Calculated properties

Compound; Case; Functional; Metastable (0/1−) defect level above the top of the valence band [eV]; Metastable (0/1−) defect level below the bottom of the conduction band [eV]
m-hafnium oxide; Mg_Hf–Nb_Hf; DFT-HSE06; 0.82; 4.86